Calculated properties

With r2SCAN+rVV10, we obtain for Ti2GaH (I4/mcm) a V_zz(Ga) of 6.65 10²¹ V/m², a Ga quadrupolar asymmetry parameter η_Q of 0.00, a ⁶⁹Ga NQR frequency of 13.74 MHz and a ⁶⁹Ga quadrupole coupling constant of 27.48 MHz.